Computed values

Na3AgSn2(OH)2F10 (P1) / DFT-r2SCAN / net spin moment 0.00 μB/atom
cobalt(II) bromide (CoBr2) (No. 62) / r2SCAN+rVV10 / net spin moment 0.00 μB/atom
alpha-AgF2 (Pbca) / DFT-r2SCAN / net spin moment 0.00 μB/atom
molybdenum(III) oxide (Mo2O3) (No. 167) / r2SCAN+U / net spin moment 0.00 μB/atom
defect stannite ZnGa2Se4 (I-42m) / r2SCAN+rVV10 / net spin moment 0.00 μB/atom
Y2AgIn2 (No. 8) / DFT-r2SCAN / net spin moment 0.06 μB/atom
PaOs3B (No. 221) / DFT-r2SCAN / net spin moment 0.00 μB/atom
(H3O)Fe2O(AsF6)4F (No. 31) / r2SCAN+U+rVV10 / net spin moment 0.00 μB/atom
Nb5Co4Ge (No. 13) / DFT-r2SCAN (remark: the magnetic order is undecided) / net spin moment 0.03 μB/atom
MnAl3 (No. 139) / DFT-r2SCAN / net spin moment 0.00 μB/atom
triuranium silicide (U3Si) (No. 139) / DFT-r2SCAN (remark: the magnetic order is undecided) / net spin moment 0.41 μB/atom
chromium germanium carbide (Cr2GeC) (No. 194) / DFT-r2SCAN (remark: the magnetic order is undecided) / net spin moment 0.15 μB/atom
aluminum azide (Al(N3)3) (No. 166) / DFT-r2SCAN / net spin moment 0.00 μB/atom
NbCoGe (No. 129) / DFT-PBEsol / net spin moment 0.00 μB/atom
Ti5NiSn2 (No. 140) / DFT-PBEsol / net spin moment 0.00 μB/atom
ZrSi3 (No. 139) / DFT-r2SCAN / net spin moment 0.00 μB/atom
NaSb (No. 14) / r2SCAN+rVV10 / net spin moment 0.00 μB/atom
Zn2FeScO5 (No. 55) / r2SCAN+U / net spin moment 0.00 μB/atom
Ca2MoO4 (No. 61) / r2SCAN+U / net spin moment 0.00 μB/atom
Cs7(CN)Br6 (Cm) / DFT-r2SCAN / net spin moment 0.00 μB/atom
C28H30O2N8Se8S4 (No. 2) / HSE06+D3 / net spin moment 0.00 μB/atom
Na2HfS3 (No. 12) / DFT-r2SCAN / net spin moment 0.00 μB/atom
CuZnV2O6 (No. 1) / r2SCAN+U (remark: the magnetic order is undecided) / net spin moment 0.00 μB/atom
Li3La3As4 (No. 220) / DFT-r2SCAN / net spin moment 0.00 μB/atom